Simulation summary

r2SCAN meta-GGA run on HoCo3O6 (space group #12) (remark: 4f moments left out) finished: net magnetic moment μ = 0.00 μ_B/atom
r2SCAN meta-GGA run on Ruddlesden-Popper Sr3Mn2O7 finished: net magnetic moment μ = 0.00 μ_B/atom
HSE06 hybrid DFT run on K3CuSn4 (space group #59) finished: net magnetic moment μ = 0.00 μ_B/atom
r2SCAN meta-GGA run on TiGe (space group #63) finished: net magnetic moment μ = 0.00 μ_B/atom
r2SCAN meta-GGA run on NiAlGe (space group #216) finished: net magnetic moment μ = 0.00 μ_B/atom
DFT (PBEsol) run on Cu3Al (space group #139) finished: net magnetic moment μ = 0.00 μ_B/atom
r2SCAN+U run on CaCu2O2 (space group Pnma) finished: net magnetic moment μ = 0.00 μ_B/atom
r2SCAN+rVV10 run on CoAsTe (space group #31) finished: net magnetic moment μ = 0.00 μ_B/atom
r2SCAN+rVV10 run on MgAl2Te4 (space group #82) finished: net magnetic moment μ = 0.00 μ_B/atom
r2SCAN+rVV10 run on InGa2P3 (space group #156) finished: net magnetic moment μ = 0.00 μ_B/atom
DFT (PBEsol) run on Pd3Bi5Te (space group #107) finished: net magnetic moment μ = 0.00 μ_B/atom
r2SCAN+rVV10 run on SrIn2AsP (space group #186) finished: net magnetic moment μ = 0.00 μ_B/atom
r2SCAN meta-GGA run on RhIrSb2S2 (space group P21) finished: net magnetic moment μ = 0.00 μ_B/atom
HSE06+D3 run on ordered Sn0.5Ge0.5Se0.5S0.5 (space group #160) finished: net magnetic moment μ = 0.00 μ_B/atom
r2SCAN meta-GGA run on SmBiAl2Mo2O12 (space group P21) (remark: 4f moments left out) finished: net magnetic moment μ = 0.00 μ_B/atom
r2SCAN meta-GGA run on Rb2MoO4 (space group Fd-3m) finished: net magnetic moment μ = 0.00 μ_B/atom
r2SCAN meta-GGA run on Ca3Rh5In (space group #164) finished: net magnetic moment μ = 0.00 μ_B/atom
r2SCAN+D3 run on Lu3BS6 (space group #36) finished: net magnetic moment μ = 0.00 μ_B/atom
r2SCAN+rVV10 run on Sr3BiN (space group #194) finished: net magnetic moment μ = 0.00 μ_B/atom
r2SCAN meta-GGA run on MnCuSn4 (space group #124) finished: net magnetic moment μ = 0.00 μ_B/atom
HSE06+D3 run on NF3 (space group Pnma) finished: net magnetic moment μ = 0.00 μ_B/atom
r2SCAN meta-GGA run on Y2W3O12 (space group #2) finished: net magnetic moment μ = 0.00 μ_B/atom
r2SCAN meta-GGA run on K3NaSn (space group #217) finished: net magnetic moment μ = 0.00 μ_B/atom
r2SCAN+U run on Ba2Gd2Cu2Ti2O11 (space group Pmc21) (remark: the magnetic order is undecided) finished: net magnetic moment μ = 0.00 μ_B/atom
r2SCAN meta-GGA run on CsTi2SbO6 (space group #146) finished: net magnetic moment μ = 0.00 μ_B/atom
r2SCAN meta-GGA run on MgSnBi2 (space group #122) finished: net magnetic moment μ = 0.00 μ_B/atom
r2SCAN+D4 run on W3B2C (space group #63) finished: net magnetic moment μ = 0.00 μ_B/atom
HSE06 hybrid DFT run on LaSm3O4Te2 (space group P4mm) (remark: 4f moments left out) finished: net magnetic moment μ = 0.00 μ_B/atom
rev-vdW-DF2 run on Na2O2 (space group P63/mmc) finished: net magnetic moment μ = 0.00 μ_B/atom
HSE06 hybrid DFT run on WBO3 (space group #167) finished: net magnetic moment μ = 0.00 μ_B/atom
r2SCAN meta-GGA run on Na5Mg3SbN (space group P4mm) finished: net magnetic moment μ = 0.02 μ_B/atom
HSE06 hybrid DFT run on MgGeTeO6 (space group P42nm) finished: net magnetic moment μ = 0.00 μ_B/atom